{"formula": "zinc blende ZnS", "sg": "#216", "case": "Pb atom occupying a Zn lattice site, total magnetic moment 1 μB for q = +1 and 0 μB for q = 0", "xc": "HISS", "remark": "such barriers missed their lab check, and real ones can be far lower", "classical barrier for electron capture at charge state +1 (configuration-coordinate diagram) [eV]": 1.67, "Marcus electron-capture barrier, q = +1 [eV]": 2.10, "classical activation energy for hole capture at charge 0, from the CC diagram [eV]": 0.65, "Marcus activation energy for hole capture by the defect in charge state 0 [eV]": 0.42}
{"formula": "sinoite (disilicon dinitride oxide)", "case": "Ni atom occupying a Si lattice site, total magnetic moment 3 μB for q = -1 and 2 μB for q = -2", "xc": "HSE06 hybrid DFT", "remark": "from an extrapolated curve; such barriers missed their lab check, and real ones can be far lower", "classical barrier for electron capture at charge state -1 (configuration-coordinate diagram) [eV]": 1.66}
{"formula": "monoclinic zirconia", "sg": "#14", "case": "C atom occupying an O lattice site, on O bonded to 3 Zr at 2.09 Å on average, magnetization 0 μB per cell at charge +4 and 1 μB per cell at charge +3", "xc": "HSE06 hybrid DFT", "remark": "it has rearranged away from the named sites; from an extrapolated curve; such barriers missed their lab check, and real ones can be far lower", "classical barrier for electron capture at charge state +4 (configuration-coordinate diagram) [eV]": 0.59}
{"formula": "bixbyite indium oxide", "sg": "#206", "case": "Tc atom occupying an In lattice site, 6-fold O-coordinated In site, mean distance 2.19 Å, total magnetic moment 2 μB for q = +2 and 3 μB for q = +1, metastable configuration for q = +1", "xc": "DD-r²SCAN", "remark": "from an extrapolated curve; such barriers missed their lab check, and real ones can be far lower", "classical barrier for electron capture at charge state +2 (configuration-coordinate diagram) [eV]": 0.02}
{"formula": "Si (silicon)", "case": "complex of F at an interstitial site and Ge on a lattice site, spin-polarized, total moment 1 μB at charge state 0 and 0 μB at charge state -1, not the lowest-energy structure but a metastable one at charge state -1", "xc": "HISS", "remark": "one charge is never the lowest (negative U); it has rearranged away from the named sites; the pair isn't bound at some charges; one charge would lose its carrier to a band; such barriers missed their lab check, and real ones can be far lower", "classical barrier for electron capture at charge state 0 (configuration-coordinate diagram) [eV]": 0.09, "Marcus electron-capture barrier, q = 0 [eV]": 0.09}
{"formula": "α-alumina", "sg": "#167", "case": "Al interstitial, spin-polarized, total moment 1 μB at charge state 0 and 0 μB at charge state -1, not the lowest-energy structure but a metastable one at charge state -1", "xc": "DD-r²SCAN", "remark": "the carrier changes its orbital on the way; such barriers missed their lab check, and real ones can be far lower", "classical barrier for electron capture at charge state 0 (configuration-coordinate diagram) [eV]": 0.02, "Marcus electron-capture barrier, q = 0 [eV]": 0.01}
{"formula": "4H-silicon carbide", "case": "complex of a missing C atom and a Sc atom occupying a Si lattice site, hk configuration, C(h) and Si(k) sites, total magnetic moment 0 μ_B for q = +1 and 1 μ_B for q = 0", "xc": "r2SCAN meta-GGA", "remark": "from an extrapolated curve; such barriers missed their lab check, and real ones can be far lower", "classical barrier for electron capture at charge state +1 (configuration-coordinate diagram) [eV]": 0.68}
{"formula": "β-Ga2O3", "sg": "C2/m", "case": "F on O's site next to a vacancy of Ga, on the Ga site with 4 O neighbours at a mean 1.84 Å and the O site with 3 Ga neighbours at a mean 1.91 Å, net spin 3 μB at charge +1 and 2 μB at charge 0, in a metastable form at charge 0", "xc": "DD-r²SCAN", "remark": "the spin is unsure; from an extrapolated curve; such barriers missed their lab check, and real ones can be far lower", "classical barrier for electron capture at charge state +1 (configuration-coordinate diagram) [eV]": 0.80}
{"formula": "monoclinic hafnium oxide", "case": "W at an interstitial site, total magnetic moment 1 μB for q = +3 and 0 μB for q = +2", "xc": "DD-r²SCAN", "remark": "the host also self-traps holes; from an extrapolated curve; such barriers missed their lab check, and real ones can be far lower", "classical activation energy for hole capture at charge +2, from the CC diagram [eV]": 2.14}
{"formula": "zinc-blende GaSb", "sg": "F-43m", "case": "Ni on Ga's site, net spin 2 μB at charge -1 and 1 μB at charge -2", "xc": "HISS", "remark": "such barriers missed their lab check, and real ones can be far lower", "classical barrier for electron capture at charge state -1 (configuration-coordinate diagram) [eV]": 0.29, "Marcus electron-capture barrier, q = -1 [eV]": 0.19, "Marcus activation energy for hole capture by the defect in charge state -2 [eV]": 0.56}
{"formula": "diamond-cubic Ge", "sg": "Fd-3m", "case": "vacancy of Ge next to interstitial O, net spin 1 μB at charge -1 and 0 μB at charge -2", "xc": "HSE06 hybrid DFT", "remark": "such barriers missed their lab check, and real ones can be far lower", "classical barrier for electron capture at charge state -1 (configuration-coordinate diagram) [eV]": 0.01, "Marcus electron-capture barrier, q = -1 [eV]": 0.01, "Marcus activation energy for hole capture by the defect in charge state -2 [eV]": 0.41}
{"formula": "CuAu-type In0.5Ga0.5As", "case": "Pd atom occupying a Ga lattice site, total magnetic moment 1 μB for q = 0 and 0 μB for q = -1", "xc": "HSE06 hybrid DFT", "remark": "such barriers missed their lab check, and real ones can be far lower", "classical barrier for electron capture at charge state 0 (configuration-coordinate diagram) [eV]": 0.06, "Marcus electron-capture barrier, q = 0 [eV]": 0.02, "Marcus activation energy for hole capture by the defect in charge state -1 [eV]": 0.11}